First-principles data

We ran DFT-PBEsol on B4N5Sc (I-4m2) and found that its volume is 7.1 Å³ per atom. When MgLa2SnO6 (R-3) is calculated with DFT-PBEsol, the lowest optical phonon at the zone centre (negative if imaginary) is -51.26 cm⁻¹, the mean electronic relative permittivity is 4.637, the long-wavelength refractive index (mean over directions) is 2.153 and the birefringence (extraordinary less ordinary index) is -0.081.